Calculated properties

rhombohedral Ba3LaScS6 (space group R-3c), calculated at 600 K by r2SCAN+rVV10 -> phonon thermal conductivity (κph) 1.1 W/(m K), lattice thermal conductivity κl in the absence of isotopic disorder 1.1 W/(m K), phonon thermal conductivity κph in grains of size 100 nm 0.92 W/(m K), phonon thermal diffusivity Dph 0.75 mm²/s, CV per unit volume 1.50 MJ/(m³ K), mode-heat-capacity-weighted average anharmonic linewidth as a percentage of frequency 4.8